DD-PBE0 + transition-state theory with r²SCAN prefactors run on H_i defect in amorphous In-Ga oxide, cation ratio In:Ga = 1:1, 180-atom model no. 5 (remark: a learned potential made the glass; the activation energy is too high, to judge by measurements) finished: log10 of the defect's diffusivity in cm²/s (charge +1, at 100 °C) = -18.4, log10 of the defect's diffusivity in cm²/s (charge +1, at 200 °C) = -14.7, log10 of the defect's diffusivity in cm²/s (charge +1, at 300 °C) = -12.2, log10 of the defect's diffusivity in cm²/s (charge +1, at 400 °C) = -10.5
HSE06 + transition-state theory with r²SCAN prefactors run on H_i defect in amorphous Ga-Zn oxide, cation ratio Ga:Zn = 1:5, 150-atom model no. 6 (remark: a learned potential made the glass; the activation energy is too high, to judge by measurements) finished: log10 of the defect's diffusivity in cm²/s (charge +1, at 100 °C) = -19.9